TiNbRu₂ in P4/mmm (-0.75% [110] uniaxial strain) was studied in PET-OMat-S (machine-learned potential), where its mean atomic volume equals 15.3 A^3/atom.

LiMg₂Pt in Fm3̄m (-0.5% biaxial strain parallel to (001)) was studied in PBEsol, where its crystallographic density D_x equals 6.474 g/cm^3, its nearest-neighbor distance averaged over all atoms equals 2.754 angstrom, its shortest Pt–neighbor distance in the first coordination shell equals 2.754 angstrom, its maximum first-shell bond length around platinum equals 2.754 angstrom and its relative change in the (001) interplanar spacing equals 0.693 %.

Within LDA, a sheet of TlI (+1% in-plane biaxial strain) is found to have an ionization potential (IP) of 5.33 eV.

Na3GdBr6 in R3 (+0.75% uniaxial strain along [0001]) was studied in PBE, where its mean transverse strain ε_trans equals -0.207 %.

Mn₂AuPd in Pmmm was studied in PBEsol, where its net magnetization equals 0.00 μ_B/atom.

FeCoB₂ in I4̄m2 was studied in LDA, where its net magnetization equals 0.36 μ_B/atom.

Au was studied in PBE, where its bulk modulus equals 141 GPa. In experiments on it, the bulk modulus is 180 GPa (fcc).

Within vdW-DF-cx, MnCl₂ in C2/m (-1% [100] uniaxial strain) is found to have a net magnetization of 0.00 μ_B/atom.